DFT results

1. Mo2CrMn3 in #166, neutral point defect Mo_Cr, 24-atom cell, from the pure elements: SevenNet-0 (machine-learned potential) formation energy 0.55 eV
2. TiPd2Sn, (110) thin film, about 9 Å thick, with Pt for the outermost Pd: rev-vdW-DF2 work function 4.58 eV